First-principles data

r²SCAN+rVV10 gives K₃NpBr₆ [P2₁/c, #14] an energy above the hull (EAH) of 39 meV per atom, a crystal binding energy relative to isolated atoms of 3.62 eV atom⁻¹, a mass density of 3.89 g/cm3 and a DFT+SOC formation energy of -1.936 eV atom⁻¹.

r2SCAN gives AmMgH₄ [Cmc2₁, #36] a Mg–H nearest-neighbor distance of 1.86 Å and an Am–H nearest-neighbor distance of 2.33 Å.

r2SCAN gives Zr₂Co₂Ge [C2/c, #15] a largest spin magnetic moment in an atom-centered sphere of 0.83 μ_B.

r²SCAN shifted to the HSE06 gap gives Rb₃Tb₂DyO₆ [C2/m, #12] a RI (λ = 589 nm, ⊥ ab plane) of 1.82, a RI at 589 nm (along a) of 1.89 and an index of refraction for b-polarized light (589 nm) of 1.89.

HSE06 predicts that RbF·2H₂O [Pmc2₁, #26] has a theoretical smallest valence-to-conduction band separation at the same k-point of 7.30 eV and a theoretical band gap with SOC of 7.09 eV.

r2SCAN gives NdVGe3 [P63/mmc] a CIE 1976 lightness of 80, an a* coordinate in CIELAB color space of 0.00, a CIELAB b* (+ yellow, − blue) of 1 and a CIELAB chroma C* of 1.

r²SCAN + SOC predicts that Cs₂AgYF₆ [Fm3̄m, #225] has a spin-splitting energy ΔE (VB) of 0.00 meV, a VB spin-splitting coefficient α of 0.00 eV Å, a spin splitting of the conduction band of 0.00 meV and a spin-splitting coefficient αCB of 0.00 eV Å.

r2SCAN gives Ba8Ca2Mg [C2/m] a Ba 5p PDOS per atom integrated over occupied states of 6.0 and an occupied Ba 5p band centre relative to EF of -14.60 eV.

r²SCAN shifted to the HSE06 gap gives Na₂H₂Te [C2/c, #15] a direct absorption onset at α = 1 μm⁻¹ of 3.86 eV, a theoretical blueshift of the absorption onset from the bandgap of 0.17 eV, a direct absorption onset at α = 10 μm⁻¹ of 3.97 eV, an absorption coefficient at 589 nm from direct transitions of 0.00 per μm and an ideal solar cell efficiency η (thickness L = 0.5 μm, direct absorption) of 0.2 %.

r2SCAN predicts that Y₆CoSn₂ [Imm2, #44] has an electronic density of states at the Fermi level N(EF) of 0.39 per eV per atom.

r²SCAN+rVV10 predicts that C₂₀H₁₆F₂Ge [Cc, #9] has a C–H nearest-neighbor distance of 1.08 Å, a shortest C–C bond length of 1.33 Å, a C–F nearest-neighbor distance of 1.34 Å and a Ge–C nearest-neighbor distance of 1.93 Å.

r2SCAN gives PdAl5 [I4/mcm] a K0 of 102 GPa.

r²SCAN shifted to the HSE06 gap + SOC predicts that CeThN₂Te [I4mm, #107] has a no(589 nm) of 3.72 and a refractive index nc at 589 nm of 3.66.

r²SCAN shifted to the HSE06 gap predicts that K₄Pa₃UN₈ [R3̄m, #166] has a no(589 nm) of 2.45 and a refractive index nc at 589 nm of 2.08.

r2SCAN predicts that Ba₂Au₄ZnGe₃ [P4̄m2, #115] has an electronic density of states at the Fermi level N(EF) of 0.39 per eV per atom.

r2SCAN gives Rh₄AgIn₅ [P4/mmm, #123] an interband part of Im ε(ω) at a photon energy of 0.5 eV of 54, an interband part of Im ε(ω) at a photon energy of 0.75 eV of 38, an interband part of Im ε(ω) at a photon energy of 1 eV of 25, an interband part of Im ε(ω) at a photon energy of 1.25 eV of 21, an interband part of Im ε(ω) at a photon energy of 1.5 eV of 18 and an interband part of Im ε(ω) at a photon energy of 2 eV of 14.